Crystal, Symmetry, Case, Method, Work function Φ [eV]
(10-11) B6Se surface, R-3m, -, r2SCAN meta-GGA, 5.45
(100) Mn2Ni surface, Pnma, -, r2SCAN meta-GGA, 4.10
(10-11) Cr2Ru3Al surface, P-3m1, -, r2SCAN meta-GGA, 4.18
(111) MnCr2VTe4 surface, P-1, -, r2SCAN meta-GGA, 4.87
(010) La2Fe3CoGe4 surface, C222, -, r2SCAN meta-GGA, 2.14
(10-12) Mn5Ge3 surface, P63/mcm, -, r2SCAN meta-GGA, 4.33
PbPdSe, P213, (100) surface, r2SCAN meta-GGA, 4.54
Co2Si (dicobalt silicide), I4/mcm, (112)-oriented surface, r2SCAN meta-GGA, 4.56
(10-14) HfTi4Mn2 surface, R-3m, -, r2SCAN meta-GGA, 3.43
Ti5Cr2C7, P-1, (-112) surface, r2SCAN meta-GGA, 4.22
(01-18) MgSn2Sb2 surface, R-3m, -, r2SCAN+rVV10, 4.28
(02-1) Ti6VO12 surface, P1, -, r2SCAN meta-GGA, 4.06